## GaN, aluminum–sulfur complex (Al(Ga)–S(N))
hybrid DFT (HSE06) results
total magnetic moment in charge state +1: 0 μ_B

## Pt2In3 (P-3m1), neutral indium vacancy, under In-rich growth conditions, 1a site at x = 0, y = 0, z = 0
DFT (r2SCAN) results
formation energy before relaxation: 1.92 eV
change in total magnetic moment: 0.0 μ_B

## Co3(BO3)2 (Pnnm), neutral cobalt vacancy, under Co-rich growth conditions, 2a site at x = 0, y = 0, z = 0
r2SCAN+U results
E_form: 3.32 eV

## ordered Hg0.25Zn0.75Te (Pmn21), nitrogen incorporated on the tellurium sublattice, 4b (0.24 0.66 0.36), allowed μi giving the lowest defect E_form
r2SCAN+rVV10 with HSE06 band edges results
ΔEf(q = +1) with the Fermi energy at the VBM: 3.94 eV
ΔEf(q = 0) with the Fermi energy at the VBM: 3.48 eV
ΔEf(q = -1) with the Fermi energy at the VBM: 3.52 eV

## Cr3Rh (Pm-3n), (111) surface, terminated by half a layer of Rh over 3 Cr
DFT (r2SCAN) results
half the trace of the surface stress tensor (tensile positive): 0.4 N/m

## C4H20MnN4O18V6 (P-1), (01-1) surface, terminated by H (out of O2H2) over half a layer of H, COH (out of C2OH2), half a layer of H, 2 N, CH (out of C2OH2), half a layer of H, VO2, H, O2H (out of O2H2) and O, from the bulk band edges
hybrid DFT (HSE06) results
electron affinity χ: 3.31 eV

## CeCmPo6 (Amm2)
r2SCAN+rVV10 results
energy of exfoliation: 22.2 meV/Å^2
energy per atom required to isolate a layer from the bulk: 57 meV/atom
Fermi-level DOS of the isolated layer: 0.32 per eV per atom
vacuum level difference between the two sides of the monolayer: 0.06 eV
geometric thickness of one layer (without vdW radii): 9.47 Å

## MoO3 (P63/m), antimony incorporated on the molybdenum sublattice, chemical potential limit: equilibrium with host decomposition phases
r2SCAN with HSE06 band edges results
formation energy with the Fermi level at midgap: 2.19 eV